Simulation summary

TiLaCaO$_4$ (space group No. 39)
functional: HSE06 hybrid DFT
calculated bandgap: 1.73 eV

La4Ir2Sn (space group Cmcm)
functional: r2SCAN meta-GGA
calculated bandgap: 0.00 eV